Task: estimate the transition-state theory on optB88-vdW//r2SCAN+rVV10 result for MoOF4 adsorbed on amorphous SiO2 film surface with an areal OH density of 4.1/nm² (10 Pa gas pressure, 1.45 nm² cell) (remark: not checked against measurements; one patch of a glass that a learned potential made; the slab has a lower form).
Answer: log10 of the equilibrium fractional coverage by the intact molecule, ignoring reactions (250 °C) -4.6

Q: What does transition-state theory on HSE06-D3(BJ)//r2SCAN+rVV10 give for Mo(CO)6 adsorbed on a full inhibitor layer of (dimethylamino)dimethyl(octyl)silane (bound by SiMe2(nOct)(NMe2) + H* → SiC10H23* + C2H7N; 2.7 per nm²) on amorphous Al2O3 film surface with an areal OH density of 7.2/nm² (10 Pa gas pressure, 1.11 nm² cell) (remark: not checked against measurements; one patch of a glass that a learned potential made; the slab has a lower form; with estimated vibrations)?
A: The log10 of the equilibrium fractional coverage by the intact molecule, ignoring reactions (250 °C) is -5.3.

Task: estimate the transition-state theory on optB88-vdW//r2SCAN+rVV10 result for (cyclopentadienyl)indium adsorbed on clean (100)-oriented TiN surface (10 Pa gas pressure, 1.16 nm² cell) (remark: not checked against measurements; its electronic state is in doubt).
Answer: log10 of the equilibrium fractional coverage by the intact molecule, ignoring reactions (250 °C) -5.2

Q: What does transition-state theory on r2SCAN+rVV10 give for HfCl4 adsorbed on a full inhibitor layer of bis(dimethylamino)dimethylsilane (bound by SiMe2(NMe2)2 + H* → SiC4H12N* + C2H7N; 3.1 per nm²) on amorphous Ta2O5 with 4.7 OH per nm² (1.27 nm² cell, gas at 10 Pa) (remark: not checked against measurements; one patch of a glass that a learned potential made; the slab has a lower form; with estimated vibrations)?
A: The log10 of the equilibrium fractional coverage by the intact molecule, ignoring reactions (250 °C) is -9.3.

Task: estimate the transition-state theory on optB88-vdW//r2SCAN+rVV10 result for (3-aminopropyl)triethoxysilane adsorbed on amorphous Si3N4, surface groups: 4.3 NH2/nm² + 4.3 NH/nm² (10 Pa gas pressure, 1.16 nm² cell) (remark: not checked against measurements; crowded by its periodic images; one patch of a glass that a learned potential made; the slab has a lower form).
Answer: log10 of the equilibrium fractional coverage by the intact molecule, ignoring reactions (250 °C) -2.7

Task: estimate the transition-state theory on rev-vdW-DF2//r2SCAN+rVV10 result for tetrakis(ethylmethylamido)hafnium adsorbed on a full inhibitor layer of trimethoxy(propyl)silane (bound by Si(nPr)(OMe)3 → SiC5H13O2* + CH2O* + ½ H2; 2.0 per nm²), less one molecule per cell, on bare (110) face of tungsten (10 Pa gas pressure, 1.48 nm² cell) (remark: not checked against measurements; the reference layer relaxed to a lower form; with estimated vibrations).
Answer: log10 of the equilibrium fractional coverage by the intact molecule, ignoring reactions (250 °C) -6.2

Task: estimate the transition-state theory on optB88-vdW//r2SCAN+rVV10 result for MoO2Cl2 adsorbed on a full inhibitor layer of (dimethylamino)trimethylsilane (bound by SiMe3(NMe2) + H* → SiC3H9* + C2H7N; 2.5 per nm²), less one molecule per cell, on a-Si2N2O surface with 1.7 NH2 nm⁻², 3.4 OH nm⁻² and 3.4 NH nm⁻² (10 Pa gas pressure, 1.18 nm² cell) (remark: not checked against measurements; one patch of a glass that a learned potential made; the slab has a lower form; with estimated vibrations).
Answer: log10 of the equilibrium fractional coverage by the intact molecule, ignoring reactions (400 °C) -6.4

Q: What does transition-state theory on optB88-vdW//r2SCAN+rVV10 give for HfCl4 adsorbed on a full inhibitor layer of 3-hexyne (bound by hexyne → C6H9* + ½ H2; 2.7 per nm²) on bare (111) face of copper (10 Pa gas pressure, 1.48 nm² cell) (remark: not checked against measurements; the inhibitors move aside, over an unknown barrier; with estimated vibrations)?
A: The log10 of the equilibrium fractional coverage by the intact molecule, ignoring reactions (250 °C) is -4.7.

Task: estimate the transition-state theory on optB88-vdW//r2SCAN+rVV10 result for tricarbonyl(2,3-dimethylbutadiene)ruthenium adsorbed on bare (0001) face of cobalt (10 Pa gas pressure, 0.84 nm² cell) (remark: not checked against measurements).
Answer: log10 of the equilibrium fractional coverage by the intact molecule, ignoring reactions (250 °C) 0.0

Task: estimate the transition-state theory on r2SCAN+rVV10 result for (ethylcyclopentadienyl)(pyrrolyl)ruthenium adsorbed on native copper oxide modeled as Cu2O(100) with 5.6 bridging OH nm⁻² (10 Pa gas pressure, 1.43 nm² cell) (remark: not checked against measurements).
Answer: log10 of the equilibrium fractional coverage by the intact molecule, ignoring reactions (250 °C) -3.5

Q: What does transition-state theory on rev-vdW-DF2//r2SCAN+rVV10 give for HfCl4 adsorbed on a full inhibitor layer of CF3COOH (bound by CF3COOH → C2O2F3* + ½ H2; 6.3 per nm²), less one molecule per cell, on bare (0001) face of ruthenium (10 Pa gas pressure, 1.57 nm² cell) (remark: not checked against measurements; with estimated vibrations)?
A: The log10 of the equilibrium fractional coverage by the intact molecule, ignoring reactions (250 °C) is -11.0.

Q: What does transition-state theory on optB88-vdW//r2SCAN+rVV10 give for tricarbonyl(cycloheptatriene)molybdenum adsorbed on a full inhibitor layer of trimethoxy(propyl)silane (bound by Si(nPr)(OMe)3 → SiC5H13O2* + CH2O* + ½ H2; 2.0 per nm²), less one molecule per cell, on bare Mo(110) (1.54 nm² cell, gas at 10 Pa) (remark: not checked against measurements; a structure isn't fully relaxed; with estimated vibrations)?
A: The log10 of the equilibrium fractional coverage by the intact molecule, ignoring reactions (250 °C) is 0.0.

Task: estimate the transition-state theory on r2SCAN+rVV10 result for HfI4 adsorbed on amorphous HfO2 with 6.7 OH per nm² (1.19 nm² cell, gas at 10 Pa) (remark: not checked against measurements; one patch of a glass that a learned potential made).
Answer: log10 of the equilibrium fractional coverage by the intact molecule, ignoring reactions (250 °C) 0.0

Q: What does transition-state theory on rev-vdW-DF2//r2SCAN+rVV10 give for MoO2Cl2 adsorbed on a full inhibitor layer of aniline (bound by aniline → aniline*; 1.8 per nm²) on bare (111) face of platinum (10 Pa gas pressure, 1.67 nm² cell) (remark: not checked against measurements; with estimated vibrations)?
A: The log10 of the equilibrium fractional coverage by the intact molecule, ignoring reactions (400 °C) is -5.5.

Q: What does transition-state theory on rev-vdW-DF2//r2SCAN+rVV10 give for tricarbonyl(trimethylenemethane)ruthenium adsorbed on bare (010) surface plane of NiSi (Pnma indexing, shortest cell edge along b) (10 Pa gas pressure, 1.13 nm² cell) (remark: not checked against measurements; a lower, reacted state exists; the adsorbed molecule has a nearly broken bond; the slab has a lower form)?
A: The log10 of the equilibrium fractional coverage by the intact molecule, ignoring reactions (250 °C) is -0.8.

Q: What does transition-state theory on r2SCAN+rVV10 give for tricarbonyl(trimethylenemethane)ruthenium adsorbed on a full inhibitor layer of butanal (bound by butanal + H* → C4H9O*; 3.0 per nm²) on hydroxylated m-ZrO2(-111) with 4.5 × 10¹⁴ bridging OH/cm² (10 Pa gas pressure, 1.33 nm² cell) (remark: not checked against measurements; with estimated vibrations)?
A: The log10 of the equilibrium fractional coverage by the intact molecule, ignoring reactions (250 °C) is -8.8.

Task: estimate the transition-state theory on HSE06-D3(BJ)//r2SCAN+rVV10 result for H2 adsorbed on amorphous TiO2 with 4.1 OH per nm², carrying the product of O-H* + MoOF4 → O-MoOF3* + HF (10 Pa gas pressure, 1.46 nm² cell) (remark: not checked against measurements; one patch of a glass that a learned potential made; the reference surface relaxed to a lower form).
Answer: log10 of the equilibrium fractional coverage by the intact molecule, ignoring reactions (250 °C) -8.0

Task: estimate the transition-state theory on optB88-vdW//r2SCAN+rVV10 result for bis(cyclopentadienyl)ruthenium adsorbed on Si(100)-(2×1):H with one H per dimer atom (10 Pa gas pressure, 1.18 nm² cell) (remark: not checked against measurements).
Answer: log10 of the equilibrium fractional coverage by the intact molecule, ignoring reactions (250 °C) -6.4

Q: What does transition-state theory on rev-vdW-DF2//r2SCAN+rVV10 give for HfCl4 adsorbed on a full inhibitor layer of butanethiol (bound by BuSH → C4H9S* + H*; 2.5 per nm²) on clean (100)-oriented TiC surface (10 Pa gas pressure, 1.21 nm² cell) (remark: not checked against measurements; with estimated vibrations)?
A: The log10 of the equilibrium fractional coverage by the intact molecule, ignoring reactions (250 °C) is 0.0.

Task: estimate the transition-state theory on r2SCAN+rVV10 result for tricarbonyl(trimethylenemethane)ruthenium adsorbed on a full inhibitor layer of (dimethylamino)trimethylsilane (bound by SiMe3(NMe2) + H* → SiC3H9* + C2H7N; 2.5 per nm²), less one molecule per cell, on model ruthenium native oxide, disordered RuO2 on Ru(0001), OH density 3.8 per nm² (10 Pa gas pressure, 1.57 nm² cell) (remark: not checked against measurements; one patch of a glass that a learned potential made; with estimated vibrations).
Answer: log10 of the equilibrium fractional coverage by the intact molecule, ignoring reactions (250 °C) -7.3

Q: What does transition-state theory on rev-vdW-DF2//r2SCAN+rVV10 give for MoO2Cl2 adsorbed on a full inhibitor layer of ethanol (bound by EtOH + OH* → C2H5O* + H2O; 3.4 per nm²) on a-WO3 surface (4.1 OH nm⁻²) representing the native oxide of tungsten (10 Pa gas pressure, 1.46 nm² cell) (remark: not checked against measurements; one patch of a glass that a learned potential made; with estimated vibrations)?
A: The log10 of the equilibrium fractional coverage by the intact molecule, ignoring reactions (400 °C) is -8.7.

Q: What does transition-state theory on optB88-vdW//r2SCAN+rVV10 give for MoO2Cl2 adsorbed on native cobalt oxide, modelled as wurtzite CoO(0001) with 5.7 bridging OH/nm² (10 Pa gas pressure, 1.40 nm² cell) (remark: not checked against measurements; includes a rearrangement of the surface; this method nearly closes the oxide's gap)?
A: The log10 of the equilibrium fractional coverage by the intact molecule, ignoring reactions (250 °C) is 0.0.